DFT results

PBEsol predicts that ordered SnSi1.5Ge0.5P4 in Pm, monoclinic has an average DOS within approximately ±0.4 eV of the Fermi level of 0.196 states/eV per atom.
PBEsol gives TaNbVN3 in P3m1, trigonal an average DOS within approximately ±0.4 eV of the Fermi level of 0.151 states/eV per atom.
BLYP predicts that SrZrZn6Ge3 in P-6 has an average DOS within approximately ±0.4 eV of the Fermi level of 0.301 states/eV per atom.
PBE predicts that VMoSe4 in P21/m, monoclinic (using the WMoSe4 cell parameters) has an average DOS within approximately ±0.4 eV of the Fermi level of 0.433 states/eV per atom, a degree of spin polarisation around EF of 16.29 % and a max. atomic spin moment ms of 1.131 Bohr magnetons.
BLYP predicts that TiMo2SnS8 in C2/m has an average DOS within approximately ±0.4 eV of the Fermi level of 0.512 states/eV per atom.
rev-vdW-DF2 gives CaPb2 in P63/mmc, hexagonal an average DOS within approximately ±0.4 eV of the Fermi level of 0.456 states/eV per atom.
LDA predicts that MgRu6As2P2 in Amm2, orthorhombic has an average DOS within approximately ±0.4 eV of the Fermi level of 0.634 states/eV per atom.
optB88-vdW gives TiNb3Ru8 in P-4m2, tetragonal an average DOS within approximately ±0.4 eV of the Fermi level of 1.217 states/eV per atom.